Task: estimate the DD-RSH-CAM result for a tellurium-for-carbon substitution in B₄C (Cm) (lattice site of multiplicity 2 and Wyckoff letter a, bonded to 6 B, bond lengths averaging 1.74 Å).
Answer: dNN(Te–B) at q = +2 1.97 Å, distance of the Te atom from the lattice site, charge +2 0.27 Å, dNN(Te–B) at q = 0 2.01 Å, distance of the Te atom from the lattice site, charge 0 0.37 Å, dNN(Te–B) at q = -2 2.07 Å and distance of the Te atom from the lattice site, charge -2 0.99 Å